First-principles data

[vdW-DF-cx] W3PtS8 (P-6m2): calculated band gap = 0.00 eV
[r2SCAN meta-GGA] K2ZnVO4 (Cmc2_1): largest spin moment on one atom = 0.940 μB
[DFT (PBEsol)] ZrS2, isolated sheet, fixed SnS2 cell: calculated smallest direct gap = 1.637 eV
[PET-OMat-S (machine-learned potential)] AlInPAs (R3m): volume = 24.9 Å³/atom
[r2SCAN+rVV10] PbSnP2 (R3m), fixed PbSnAs2 cell: calculated smallest direct gap = 0.522 eV
[DFT (PBEsol)] rock salt InSb, (001) biaxial strain, ε∥ = +1.5%, ε⊥ = 0: lowest optical phonon at the zone centre (negative if imaginary) = 91.23 cm⁻¹
[PBE+D3(BJ)] MgZn3S2Te2 (P3m1): lowest optical phonon at the zone centre (negative if imaginary) = 27.37 cm⁻¹
[HSE06@PBE] GaTe, isolated sheet: ionization energy = 5.67 eV